First-principles data

At the LDA level, the intermediate structure of antiparallel bilayer HfSe2 halfway between its AbC-AcB and AbC-BaC states (ε_biaxial = -4%, registry given bottom first, anions in caps) (remark: not checked against measurements; rough, as the gap is nearly or fully closed) shows an energy referenced to the AbC AcB stacking order of 11.74 meV per unit cell and a vertical separation between the closest atomic planes of neighboring layers of 3.023 angstrom.

According to optB86b-vdW, an antiparallel bilayer of PtSe2 on ZrS2 midway between AbC AcB and AbC BaC stacking (anion positions in capital letters, lowest plane first, strained to remove the lattice mismatch) (remark: not checked against measurements; sensitive to the choice of valence shells) has an energy referenced to the AbC AcB stacking order of 21.47 meV per unit cell and a vertical separation between the closest atomic planes of neighboring layers of 3.103 angstrom.

At the r²SCAN+rVV10 level, an antiparallel bilayer of SnSe2 with its upper layer shifted 1/6 of the cell's long diagonal from AbC CbA stacking (at +2% biaxial strain, sites lettered from the bottom, anions in capitals, AbC AcB is at 1/3) (remark: not checked against measurements) shows an energy referenced to the AbC AcB stacking order of 65.70 meV per unit cell, a vertical separation between the closest atomic planes of neighboring layers of 3.573 angstrom and a potential step ΔV (upper minus lower vacuum) of 5.7 mV.

At the r²SCAN+rVV10 level, an antiparallel bilayer of PtSe2 with its upper layer shifted 5/12 of the cell's long diagonal from AbC CbA stacking (at +2% biaxial strain, sites lettered from the bottom, anions in capitals, AbC AcB is at 1/3) (remark: not checked against measurements) shows an energy referenced to the AbC AcB stacking order of 16.29 meV per unit cell, a vertical separation between the closest atomic planes of neighboring layers of 2.981 angstrom and a potential step ΔV (upper minus lower vacuum) of 54.8 mV.

According to r²SCAN+rVV10, the intermediate structure of antiparallel bilayer HfS2 halfway between its AbC-AcB and AbC-BaC states (ε_biaxial = -2%, registry given bottom first, anions in caps) (remark: not checked against measurements) has an energy referenced to the AbC AcB stacking order of 11.32 meV per unit cell and a vertical separation between the closest atomic planes of neighboring layers of 3.159 angstrom.

According to RPA@PBEsol on r²SCAN+rVV10 geometries, the intermediate structure of antiparallel bilayer SnS2 halfway between its AbC-AcB and AbC-BaC states (ε_biaxial = -4%, registry given bottom first, anions in caps) (remark: not checked against measurements; sensitive to the layer spacing, which this method didn't relax) has an energy referenced to the AbC AcB stacking order of 11.04 meV per unit cell.